DFT results

Within LDA, Cs3Cu3As2 (R-3m) is found to have a formation enthalpy of -0.27 eV/atom.